Compound & Space group & System & Functional & Calculated E$_{g}$ (direct) [eV] \\
\hline
Ca2BiNbO6 & Amm2 & on the lattice of Pb2BiNbO6 & HSE06@PBE & 3.482 \\
Mg3CdGe4O8 & Pm & - & HSE06@PBE & 2.335 \\